Crystal & Theory & Remark & Result \\
\hline
1L-WSeS/1L-PdSe₂ & r2SCAN+rVV10 with HSE06 band edges & this method failed a lab check: barrier for holes & valence band offset E_v(PdSe₂) − E_v(WSeS) -0.0707 eV \\
1L-BiOCl/1L-SiH & r2SCAN+rVV10 with HSE06 band edges & this method failed a lab check: barrier for holes & valence band offset E_v(SiH) − E_v(BiOCl) 2.63 eV \\
1L-InSe/1L-CdI₂ & r2SCAN+rVV10 with HSE06 band edges & this method failed a lab check: barrier for holes & valence band offset E_v(CdI₂) − E_v(InSe) -0.211 eV \\
1L-Sb₂Te₂Se/1L-InSe & r2SCAN+rVV10 with HSE06 band edges & this method failed a lab check: barrier for holes & valence band offset E_v(InSe) − E_v(Sb₂Te₂Se) -1.22 eV \\
1L-CaFI/1L-MoSSe & r2SCAN+rVV10 with HSE06 band edges & this method failed a lab check: barrier for holes & valence band offset E_v(MoSSe) − E_v(CaFI) 1.47 eV \\
1L-CdBr₂/1L-BiITe & r2SCAN+rVV10 with HSE06 band edges & this method failed a lab check: barrier for holes & valence band offset E_v(BiITe) − E_v(CdBr₂) 2.11 eV \\
1L-MoS₂/1L-MoₓW₁₋ₓSe₂ (x = 0.5) & r2SCAN+rVV10 with HSE06 band edges & this method failed a lab check: barrier for holes & valence band offset E_v(Mo₀.₅W₀.₅Se₂) − E_v(MoS₂) 0.783 eV \\
1L-AlOCl/1L-SbI₃ & r2SCAN+rVV10 with HSE06 band edges & this method failed a lab check: barrier for holes & valence band offset E_v(SbI₃) − E_v(AlOCl) 2.46 eV \\
1L-PtSeTe/1L-InSe & r2SCAN+rVV10 with HSE06 band edges & this method failed a lab check: barrier for holes & valence band offset E_v(InSe) − E_v(PtSeTe) -1.57 eV \\
1L-ScOBr/1L-GeSe & r2SCAN+rVV10 with HSE06 band edges & this method failed a lab check: barrier for holes & valence band offset E_v(GeSe) − E_v(ScOBr) 3.13 eV \\
1L-CH/1L-BiBrTe & r2SCAN+rVV10 with HSE06 band edges & this method failed a lab check: barrier for holes & valence band offset E_v(BiBrTe) − E_v(CH) -0.516 eV \\
1L-MgBr₂/1L-HfS₃ & r2SCAN+rVV10 with HSE06 band edges & this method failed a lab check: barrier for holes & valence band offset E_v(HfS₃) − E_v(MgBr₂) 1.49 eV \\
1L-PtSSe/1L-WSi₂N₄ & r2SCAN+rVV10 with HSE06 band edges & this method failed a lab check: barrier for holes & valence band offset E_v(WSi₂N₄) − E_v(PtSSe) 0.284 eV \\
1L-MoSi₂N₄/1L-HgI₂ & r2SCAN+rVV10 with HSE06 band edges & this method failed a lab check: barrier for holes & valence band offset E_v(HgI₂) − E_v(MoSi₂N₄) -0.512 eV \\
1L-MoSSe/1L-PtSeS & r2SCAN+rVV10 with HSE06 band edges & this method failed a lab check: barrier for holes & valence band offset E_v(PtSeS) − E_v(MoSSe) -1.04 eV \\
1L-LaOI/1L-In2Se3-tet & r2SCAN+rVV10 with HSE06 band edges & this method failed a lab check: barrier for holes & valence band offset E_v(In₂Se₃-tet) − E_v(LaOI) 1.50 eV \\
1L-InOCl/1L-WS₂ & r2SCAN+rVV10 with HSE06 band edges & this method failed a lab check: barrier for holes & valence band offset E_v(WS₂) − E_v(InOCl) 2.84 eV \\
PtSSe on Mo0.5W0.5S2 & r2SCAN+rVV10 with HSE06 band edges & this method failed a lab check: barrier for holes & valence band offset E_v(Mo₀.₅W₀.₅S₂) − E_v(PtSSe) -0.0188 eV \\
ScOBr on MgPSe3 & r2SCAN+rVV10 with HSE06 band edges & this method failed a lab check: barrier for holes & valence band offset E_v(MgPSe₃) − E_v(ScOBr) 1.54 eV \\
1L-MoSi₂N₄/1L-MoSSe & r2SCAN+rVV10 with HSE06 band edges & this method failed a lab check: barrier for holes & valence band offset E_v(MoSSe) − E_v(MoSi₂N₄) 0.439 eV \\
1L-GaGeTe/1L-PtS₂ & r2SCAN+rVV10 with HSE06 band edges & this method failed a lab check: barrier for holes & valence band offset E_v(PtS₂) − E_v(GaGeTe) -1.48 eV \\
1L-MoSi₂N₄/1L-WTe₂ & r2SCAN+rVV10 with HSE06 band edges & this method failed a lab check: barrier for holes & valence band offset E_v(WTe₂) − E_v(MoSi₂N₄) 1.31 eV \\
1L-YOBr/1L-CdPSe₃ & r2SCAN+rVV10 with HSE06 band edges & this method failed a lab check: barrier for holes & valence band offset E_v(CdPSe₃) − E_v(YOBr) 1.81 eV \\
1L-HfSe₂/1L-MoTeS & r2SCAN+rVV10 with HSE06 band edges & this method failed a lab check: barrier for holes & valence band offset E_v(MoTeS) − E_v(HfSe₂) -0.343 eV \\
SnSe2 on HgI2 & r2SCAN+rVV10 with HSE06 band edges & this method failed a lab check: barrier for holes & valence band offset E_v(HgI₂) − E_v(SnSe₂) 0.0313 eV \\
HfS3 on PbI2 & r2SCAN+rVV10 with HSE06 band edges & this method failed a lab check: barrier for holes & valence band offset E_v(PbI₂) − E_v(HfS₃) -0.227 eV \\
1L-ZrSSe/1L-MoSe₂ & r2SCAN+rVV10 with HSE06 band edges & this method failed a lab check: barrier for holes & valence band offset E_v(MoSe₂) − E_v(ZrSSe) 0.657 eV \\
1L-AlOCl/1L-WTeSe & r2SCAN+rVV10 with HSE06 band edges & this method failed a lab check: barrier for holes & valence band offset E_v(WTeSe) − E_v(AlOCl) 3.51 eV \\
WSi2N4 on HfS2 & r2SCAN+rVV10 with HSE06 band edges & this method failed a lab check: barrier for holes & valence band offset E_v(HfS₂) − E_v(WSi₂N₄) -1.23 eV \\
1L-MoTeSe/1L-HfNCl & r2SCAN+rVV10 with HSE06 band edges & this method failed a lab check: barrier for holes & valence band offset E_v(HfNCl) − E_v(MoTeSe) -1.72 eV \\
HfNCl on CdI2 & r2SCAN+rVV10 with HSE06 band edges & this method failed a lab check: barrier for holes & valence band offset E_v(CdI₂) − E_v(HfNCl) 0.827 eV \\
1L-Bi₂Te₂S/1L-SnSe₂ & r2SCAN+rVV10 with HSE06 band edges & this method failed a lab check: barrier for holes & valence band offset E_v(SnSe₂) − E_v(Bi₂Te₂S) -0.782 eV \\